rhombohedral actinium molybdenum sulfide (AcMo6S8) (R-3) / DFT (r2SCAN) / shear modulus of elasticity 43 GPa / E 110 GPa
orthorhombic strontium indium sulfide (SrIn2S4) (Cccm) / DFT (r2SCAN) / shear modulus of elasticity 20 GPa / E 52 GPa
tetragonal strontium iridium germanide (SrIr3Ge3) (I4/mmm) / DFT (r2SCAN) / shear modulus of elasticity 50 GPa / E 129 GPa
cubic calcium zinc carbide (Ca3ZnC) (Pm-3m) / DFT (r2SCAN) / shear modulus of elasticity 28 GPa / E 69 GPa
tetragonal tin telluride (Sn9Te8) (P4/m) / r2SCAN+rVV10 / shear modulus of elasticity 11 GPa / E 28 GPa
orthorhombic intermetallic Ru5ZnAl7 (Cmmm) / DFT (r2SCAN) / shear modulus of elasticity 106 GPa / E 266 GPa
RbLa7Cu16O32 (P2) / r2SCAN+U / shear modulus of elasticity 48 GPa / E 129 GPa
cubic iridium oxide (IrO3) (Im-3) / DFT (r2SCAN) / shear modulus of elasticity 92 GPa / E 220 GPa
orthorhombic hafnium nickel hydride (HfNiH3) (Cmcm) / DFT (r2SCAN) / shear modulus of elasticity 75 GPa / E 197 GPa
orthorhombic lead titanium oxide (Pb5Ti4O13) (Pmmn) / r2SCAN+rVV10 / shear modulus of elasticity 42 GPa / E 105 GPa
Y5Pd2Au (I4/mcm) / DFT (r2SCAN) / shear modulus of elasticity 11 GPa / E 31 GPa
hexagonal intermetallic CeNiGa (P-62m) / DFT (r2SCAN) / shear modulus of elasticity 42 GPa / E 110 GPa